DFT results

formula  space group  system  theory  remark  result  observed
CoPdSn$_{6}$  R$\bar{3}$  -  DFT-PBEsol  -  enthalpy of formation -0.11 eV per atom  -
FeCdGe2As4  I-4  -  MACE-MPA-0 (machine-learned potential)  -  C$_{44}$ 22.53 GPa; Poisson's ratio from the Hill-averaged bulk and shear moduli 0.359; speed of sound (longitudinal, polycrystalline) 3.723 km s⁻¹; transverse elastic wave velocity in the polycrystal 1.746 km s⁻¹; Debye temperature derived from elastic moduli 203.1 K  -
layered LiNiO$_{2}$  -  external pressure of 4 GPa  DFT-PBEsol  -  total magnetic moment per atom 0.25 μ_B/atom  -
PdSn$_{3}$  Cmce  +1% biaxial strain parallel to (100)  DFT-PBEsol  doubtful  ΔE vs. the undeformed cell 1.997 meV atom⁻¹  -
Ge$_{3}$SnSe$_{2}$Te$_{2}$  P4mm  -  DFT-PBEsol  -  enthalpy of formation -0.20 eV per atom  -
Rb$_{4}$ZnCdGeSn  Cm  with the lattice vectors of Rb$_{4}$ZnCdPbSn  DFT-PBEsol  doubtful: the gap is so narrow that the bands may be inverted  orientationally averaged effective hole mass (harmonic average) 0.929 m_e  -
Ge$_{7}$Si$_{6}$C  R3m  external pressure of 8 GPa  MACE-MPA-0 (machine-learned potential)  -  cell volume per atom 18.9 A^3/atom  -
cooperite (PtS)  -  +1.5% biaxial strain parallel to (001)  HSE06@PBE  -  theoretical energy band gap 1.60 eV  unstrained PtS (P42/mmc): optical gap = 0.8 eV (300 K, direct)